When the reaction O-H* + HfCl4 → O-HfCl3* + HCl at a full inhibitor layer of butylphosphonic acid (bound by BuPO3H2 + OH* → PC4H10O3* + H2O; 5.4 per nm²), less one molecule per cell, on OH-terminated amorphous Al2O3 (7.2 OH nm⁻²) (1.11 nm² cell) is calculated with rev-vdW-DF2//r²SCAN+rVV10 (remark: not checked against measurements; from a constrained structure, not a true saddle; one patch of a glass that a learned potential made; the products lie above the transition state; the reference layer relaxed to a lower form; the slab has a lower form; the top may be a constrained point on the way into the layer), the ETS − E(separated reactants) is -0.30 eV and the change in transition-state energy on inhibition, inhibited minus uninhibited, most favourable site on each surface is 1.02 eV.